Simulation summary

HSE predicts that Mg$_{\mathrm{Hf}}$–Ta$_{\mathrm{Hf}}$ in baddeleyite-type hafnium oxide (charge 0, spin 1/2, about C1 symmetry, nucleus: Hf with 7 O at 2.04 to 2.23 Å, 2.23 Å from the atom with the most spin) (remark: this charge is never the stable one) has a N↑ − N↓ in the atom's Voronoi cell of -0.011 electrons, a net p-electron spin within the atom's projector augmented-wave sphere of -0.001 electrons and an integrated d spin density inside the atomic PAW sphere of -0.011 electrons.